DFT results

compound	symmetry	system	functional	remark	result
pristine W(110)	-	O atom (in C5MoO5; bonded to C; one of 3 alike) of the adsorbed product of the step Mo(CO)6 → Mo(CO)5* + CO*, surface coverage 0.88 nm⁻²	PBEsol ΔSCF on r2SCAN+rVV10 geometries	its lab check passed, but had no case like this; the product may have lower forms; a charge-transfer final state, so the main line may lie higher	core-level O 1s binding energy (from the Fermi level, calibrated to one measured line) 532.45 eV
the aqueous cleavage of the Si-O bond of Si(OSiH3)(CH3)2-OSiH3 (a cluster model of a low-k organosilicate) by OH⁻	-	3 further explicit waters, etchant at 1 mol/L, associative path	PBE0-D3(BJ)/SMD//B3LYP-D4	this method missed its lab check	Gibbs energy of the reactant complex relative to the separated reactants (25 °C) 35.0 kJ/mol; Gibbs energy of the first transition state relative to the separated reactants (Si-O forms, 25 °C) 70.9 kJ/mol; Gibbs energy of the intermediate relative to the separated reactants (adduct, 25 °C) 53.2 kJ/mol; Gibbs energy of the second transition state relative to the separated reactants (Si-O breaks, 25 °C) 63.3 kJ/mol; Gibbs energy of the product complex relative to the separated reactants (25 °C) 1.4 kJ/mol
the gas-phase dissociative electron attachment e⁻ + SiH2(OMe)2 → SiH2(OMe) + OCH3⁻	-	-	r2SCAN-D4//ωB97X-D3(BJ)	not checked against measurements	thermochemical threshold energy at 0 K 3.29 eV
CH3CH(CH3)CH(CH3)CH3 adsorbed on the Ru(10-15) surface	-	-	r2SCAN+rVV10//rev-vdW-DF2	the same calculation in rev-vdW-DF2 missed its lab check on binding energies	harmonic free energy of adsorption at 10 Pa (200 °C) 0.00 eV; harmonic free energy of adsorption at 10 Pa (300 °C) 0.26 eV; harmonic free energy of adsorption at 10 Pa (400 °C) 0.51 eV
4H-SiC	-	P-C pair (P_{C}–C_{i}), 4H phase, q = +1, C lattice site with 4 C–Si distances of 1.89 Å	r2SCAN	such values missed their lab check	initial-state C 1s binding-energy shift from the perfect crystal (one atom 3.2 Å from the defect's centre) 0.46 eV; initial-state C 1s binding-energy shift from the perfect crystal (one atom 3.5 Å from the defect's centre) 0.44 eV; initial-state C 1s binding-energy shift from the perfect crystal (one atom 3.9 Å from the defect's centre) 0.69 eV; initial-state C 1s binding-energy shift from the perfect crystal (one atom 4.0 Å from the defect's centre) 0.51 eV; initial-state C 1s binding-energy shift from the perfect crystal (one atom 4.2 Å from the defect's centre) 0.70 eV
tetragonal (P42/nmc) Hf0.5Zr0.5O2 with uncompensated vacancies on 3.12% of the O sites	-	clamped to the polar phase's (001) plane at 0% biaxial strain, in its own lowest orientation, one quasi-random Hf16Zr16O62 cell	HSE06 on r2SCAN+rVV10 geometries	not checked against measurements	calculated band gap (counting any defect levels) 1.97 eV
Ga2 O3	C2/m, no. 12	β-Ga₂O₃ prototype, setting b < c < a, β = 104°, shear in the (100)[010] slip system, other σ_ij = 0	r2SCAN	not checked against measurements; approximate; only a few wavevectors were tested	true stress at the first instability (an elastic one) 14.1 GPa; engineering shear strain at the first instability 14.9 %
dissociative attachment process e + TaOF3 → O + TaF3⁻ in the gas phase	-	-	CCSD(T)//ωB97X-D3(BJ)	not checked against measurements	thermochemical threshold energy at 0 K 7.17 eV
a-In–Ga–Zn–O with cation ratio In:Ga:Zn = 5:1:3	-	O atom (neighbours Ga at 1.83 Å (which has 3 O), In at 2.13 Å (5 O), In at 2.31 Å (5 O); 2.75 Å from the defect) at an O vacancy (charge +1; the missing O was bonded to 1 Ga and 2 Zn; nearest metals Ga at 1.8 Å, Zn at 2.0 Å, Zn at 2.2 Å, In at 2.9 Å and Ga at 3.4 Å)	r2SCAN	not checked against measurements; a learned potential made the glass; this form is never the stable one in HSE06	isotropic ¹⁷O hyperfine coupling -29.4 MHz; principal ¹⁷O hyperfine value (smallest in size) -18.4 MHz; principal ¹⁷O hyperfine value (middle in size) -18.8 MHz; principal ¹⁷O hyperfine value (largest in size) -50.9 MHz
amorphous InGaZnO4 with a low mass density of 4.75 g cm⁻³	-	Ga atom (neighbours O at 1.76, 1.84, 1.86 and 1.89 Å; nearest metal Ga at 2.81 Å), defect-free quenched configuration #5	r2SCAN ΔSCF	not checked against measurements; a learned potential made the glass	core-level Ga 2p binding-energy shift (relative to its element's mean in the defect-free film) -0.25 eV
layered hexagonal GaN (layers constrained to be planar) doped with 12.5% Be on the cation sublattice and charge-compensated by 4.17% vacancies on the N sublattice	-	fully relaxed, single Ga42Be6N46 SQS	r2SCAN	not checked against measurements	energy relative to the wurtzite phase 452.5 meV per formula unit
amorphous In-Ga-Zn oxide (In:Ga:Zn = 1:3:6)	-	H atom (neighbours Zn at 1.76 Å (which has 3 O), Zn at 1.80 Å (4 O); nearest O at 2.22 and 2.30 Å) with the most spin in its sphere at interstitial H (charge 0; as H on metal; nearest metals Zn at 1.8 Å, Zn at 1.8 Å, Ga at 2.4 Å, Ga at 2.7 Å and Zn at 3.0 Å)	HSE06 on r2SCAN geometries	a learned potential made the glass; the structure isn't a minimum in HSE06; this form is never the stable one in HSE06	net s spin on the atom (in its PAW sphere) 0.248 electrons
NH3 adsorbate on a clean RuO2(110) substrate	-	associative (non-dissociative) adsorption at 0.85 nm⁻²	vdW-DF2	-	shortest bond from adsorbate N to surface Ru 2.21 Å
HexSH adsorbed on amorphous SiO2 with 4.1 Si-CH3 per nm²	-	coverage 0.69 per nm², intact	rev-vdW-DF2//r2SCAN+rVV10	not checked against measurements; one small patch, and a learned potential made the glass	adsorption energy (negative if bound) -0.57 eV
Al(N(CH3)2)2Br → Al(N(CH3)2)Br + N(CH3)2 (all species adsorbed, Al3Sc(111), Al/Sc termination)	-	-	rev-vdW-DF2	-	Al-N distance in the transition state (breaking bond) 2.83 Å; magnitude of the transition state's imaginary frequency (rigid slab) 77 cm-1; net Bader charge on the adsorbate in the transition state -1.34 e; zero-point correction to the forward barrier -0.07 eV
gas-phase adduct of CuI with N2H4 preceding protonolysis to Cu(NH2NH) and HI	-	singlet spin state	ωB97X-D3(BJ)	-	H-I distance (bond that the reaction forms) 4.74 Å; H-I Mayer bond order (bond that the reaction forms) 0.00
reaction SiC* → C* + Si* on Ru/Si-terminated CsCl-type RuSi(110)	-	-	harmonic transition-state theory on r2SCAN+rVV10//rev-vdW-DF2	the same calculation in rev-vdW-DF2 missed its lab check on barriers	log10 of the forward rate constant in s⁻¹ (200 °C) 7.3; log10 of the forward rate constant in s⁻¹ (300 °C) 8.3; log10 of the forward rate constant in s⁻¹ (400 °C) 8.9; log10 of the backward rate constant in s⁻¹ (300 °C, per site at unit coverages) 9.7
gaseous RuH⁺	-	quintet, cation of: ruthenium monohydride	ωB97X-D3(BJ)	a ground state's spin is unsure	Ru-H distance 1.643 Å
amorphous InGaO_x (In/Ga = 1/1)	-	Ga atom (bonded to 4 O; 3.05 Å from the defect) at an O vacancy (charge +2; the missing O was bonded to 2 In and 1 Ga; nearest metals In at 2.1 Å, In at 2.7 Å, Ga at 3.0 Å, Ga at 3.1 Å and Ga at 3.2 Å)	LAK on r2SCAN geometries	such values missed their lab check; a learned potential made the glass; includes a lasting rearrangement of the glass	quadrupole coupling C_Q of ⁷¹Ga -15.0 MHz
B1 N1	F-43m, no. 216	interstitial N (N_{i}), ground-state structure at each charge state q	DD-r2SCAN	not checked against measurements	lowest principal value of the elastic dipole (positive if it expands the crystal) (charge -1, Fermi level at the valence band top) 18.6 eV; middle principal value of the elastic dipole (positive if it expands the crystal) (charge -1, Fermi level at the valence band top) 18.6 eV; highest principal value of the elastic dipole (positive if it expands the crystal) (charge -1, Fermi level at the valence band top) 51.1 eV
baddeleyite-type HfO2	-	interstitial O (O_{i}), charge -1, spin 1/2, about C1 symmetry, nucleus: O with 1 O at 2.03 Å and 3 Hf at 2.08 to 2.20 Å, 2.03 Å from the atom with the most spin	HSE06	this charge is never the stable one	principal ¹⁷O hyperfine value (smallest in size) 10.4 MHz; principal ¹⁷O hyperfine value (middle in size) 11.1 MHz; principal ¹⁷O hyperfine value (largest in size) -181 MHz; core-polarization part of the isotropic ¹⁷O hyperfine coupling 55.3 MHz
gas-phase dissociative ionization e⁻ + SiPh → Si + Ph⁺ + 2 e⁻	-	-	PBE0-D3(BJ)//ωB97X-D3(BJ)	not checked against measurements	thermochemical threshold energy at 0 K 11.78 eV
hydroxylated α-Al2O3(0001) (15.3 bridging OH/nm²)	-	O atom (in C10H14IrO4; bonded to C; accepting 2 H bonds from O) of the adsorbed product of the step O-H* + Ir(acac)3 → O-Ir(acac)2* + Hacac, surface coverage 0.73 nm⁻²	r2SCAN ΔSCF on r2SCAN+rVV10 geometries	not checked against measurements; the product may have lower forms	core-level O 1s binding-energy shift (relative to O bonded to C and Ir in gaseous Ir(acac)3) -2.11 eV; initial-state part of the O 1s shift (relative to O bonded to C and Ir in gaseous Ir(acac)3) -1.58 eV; final-state (screening) part of the O 1s shift (relative to O bonded to C and Ir in gaseous Ir(acac)3) -0.53 eV
layered hexagonal (held flat) GaN with Mg on 16.7% of the cation sites and Hf on 16.7% of the cation sites	-	stress-free, one quasi-random Ga32Mg8Hf8N48 cell	PBEsol	not checked against measurements	energy relative to the wurtzite phase 214.7 meV per formula unit